Computed values

- ordered GaBr1.5I1.5 (P-6, No. 174), under an applied pressure of 3 GPa: r2SCAN+D3(BJ) calculated Eg (direct) 2.412 eV
- Ni8SbP2 (C2/m, No. 12): PET-OMat-S (machine-learned potential) lowest zone-center optical phonon frequency (negative if imaginary) -33.35 1/cm
- CaRb2H4 (I4/mmm, No. 139): PBEsol average electron effective mass 0.75 mₑ
- CdCs2AsH (P21/m, No. 11): r2SCAN calculated Eg (direct) 1.803 eV
- C4H8I4Sn (P-421c, No. 114), under an applied pressure of 3 GPa: HSE06+D3(BJ) calculated Eg (direct) 3.993 eV
- TaIrGe (P-42m): PET-OMat-S (machine-learned potential) formation enthalpy -0.38 eV per atom
- InBPAs (Pmn21, No. 31): HSE06@PBE calculated Eg (direct) 0.878 eV
- PbGe2SSe2 (Imm2, No. 44), under an applied pressure of 6 GPa: LAK (remark: doubtful) refractive index at 589 nm 4.886
- GaPt6Ge (I-42m, No. 121), under biaxial strain of -1.6% in the (001) plane: HISS+SOC N(E) within ~0.2 eV of EF 0.451 states/eV per atom
- ordered InSb0.5As0.5 (P-4m2, No. 115): PBEsol+D3(BJ) (remark: doubtful: it includes the strain energy of another functional's geometry) formation enthalpy -0.03 eV per atom
- LuRu2BP (Cmcm): LDA N(E) within ~0.2 eV of EF 0.441 states/eV per atom
- Ge3SiC (Ima2): r2SCAN mean atomic volume 17.9 Å^3/atom
- Pt2VSSe5 (P3m1, No. 156): r2SCAN+rVV10 (remark: without LO-TO splitting) highest Γ-point phonon frequency 320 1/cm
- Cu4Y3Ge4 (Immm, No. 71): HSE06 (remark: doubtful: the average over energy may be far from the value at the Fermi level itself, and can even change the other way) N(E) within ~0.4 eV of EF 0.178 states/eV per atom
- InRuZrSc (P4mm, No. 99): BEEF-vdW formation enthalpy -0.51 eV per atom
- Mg5CaAs4 (P-3m1, No. 164), under biaxial strain of -1% in the (0001) plane: PBEsol average electron effective mass 0.34 mₑ
- ZnLi2GeTe4 (I-42m, No. 121): PBEsol calculated Eg (direct) 0.505 eV
- CoSr2Ge (R3m, No. 160): HSE06 N(E) within ~0.2 eV of EF 0.656 states/eV per atom, Fermi velocity averaged over the Fermi surface 3.668 10⁵ m/s
- AlTlCs2Cl6 (Fm-3m, No. 225), fixed Cs2TlRhCl6 cell: HSE06 K0 23 GPa
- NdCN2F (Cmcm): PBEsol total magnetic moment per atom 0.60 μ_B/atom
- ordered ZnS0.2Te0.8 (Imm2, No. 44): evGW@r2SCAN calculated Eg (direct) 2.537 eV
- CoMn2Ge (F-43m, No. 216), under an applied pressure of 16 GPa: mBEEF (remark: doubtful) N(E) within ~0.2 eV of EF 0.423 states/eV per atom, Fermi velocity averaged over the Fermi surface 3.041 10⁵ m/s, spin polarization near the Fermi level 99.96 %, largest local spin magnetic moment μ_spin 3.194 μB
- CaIrRhO6 (P-31m): PBEsol mean atomic volume 12.6 Å^3/atom
- Ag5PdAl9 (R3), +3.6% biaxial strain in the (10-10) plane: r2SCAN lattice parameter c 16.47 Å, ρ 5.484 g/cm^3, average nearest-neighbour interatomic distance 2.608 Å, shortest Ag–X distance (X in the first shell) 2.614 Å, longest Ag–X distance (X = first-shell neighbor) 3.380 Å, εzz (z normal to the (10-10) plane) -3.307 %